Calculated properties

When NiPd3Pt4 (space group C2/m) is calculated with r²SCAN, the electrons per atom (filled shells, Ni 3d) is 8.7, the band centre from the Fermi level (filled shells, Ni 3d) is -2.08 eV, the electrons per atom (filled shells, Pd 4d) is 9.2, the band centre from the Fermi level (filled shells, Pd 4d) is -2.90 eV, the electrons per atom (filled shells, Pt 5d) is 9.0 and the band centre from the Fermi level (filled shells, Pt 5d) is -3.25 eV.